{"compound": "Ga3Al2PAs4", "space_group": "Cm, monoclinic", "system": "Si(As) center (next to 1 Al and 3 Ga), 1/12 substitution", "method": "r²SCAN", "lattice constant a [Å]": 6.878, "lattice constant b [Å]": 19.92, "lattice constant c [Å]": 3.971, "mean distance from the doped site to its 4 nearest neighbours [Å]": 2.396, "change in volume per atom [%]": -0.086}
{"compound": "Ba3Y4O9", "space_group": "R3, rhombohedral", "system": "Ta(Y) center (site 4 of 4), Ta doping level: 8.33%", "method": "GGA-PBEsol", "lattice constant a [Å]": 6.015, "lattice constant c [Å]": 25.23, "mean distance from the doped site to its 6 nearest neighbours [Å]": 2.015, "change in volume per atom [%]": -1.315}
{"compound": "Hg3Zn2Te5", "space_group": "F222, orthorhombic", "system": "Cd(Zn) center, 1/6 substitution", "method": "r²SCAN", "lattice constant a [Å]": 6.401, "lattice constant b [Å]": 6.403, "lattice constant c [Å]": 32.21, "mean distance from the doped site to its 4 nearest neighbours [Å]": 2.838, "change in volume per atom [%]": 1.382}
{"compound": "Al15GeC8O8", "space_group": "R-3m, rhombohedral", "method": "r²SCAN", "lattice constant a [Å]": 6.147, "lattice constant c [Å]": 29.43}